Simulation summary

Task: estimate the PBEsol result for the (110) surface of FeNiB (space group Fmmm) (5.3 Å film).
Answer: net magnetic moment 0.76 μB/atom

Q: What does LDA give for Co1 Ir1 (space group C2/m)?
A: The net magnetic moment is 0.75 μB/atom.

Q: What does PBE+U give for K3 Ni2 O4 Rb1 (space group Amm2)?
A: The net magnetic moment is 0.40 μB/atom.

Task: estimate the revPBE result for Co1 Rh1(11-20) surface (space group P-6m2) (slab thickness = 4.0 Å).
Answer: net magnetic moment 1.47 μB/atom

Task: estimate the PBEsol result for a two-dimensional crystal of Br6 Ni1 Sn1 (space group R3) (thickness 1 layer).
Answer: net magnetic moment 0.25 μB/atom

Task: estimate the r2SCAN+rVV10 result for Co (cobalt metal) (space group Fm-3m).
Answer: net magnetic moment 1.87 μB/atom
When Co (Fm-3m) is measured, the saturation moment per atom is 1.7 μB (fcc, bulk phase value).

Q: What does r2SCAN give for a sheet of CrI2Cl?
A: The net magnetic moment is 0.75 μB/atom.

Task: estimate the PBE result for Ge5 Mn6 Nd1 Si1 (space group P-6m2).
Answer: net magnetic moment 1.09 μB/atom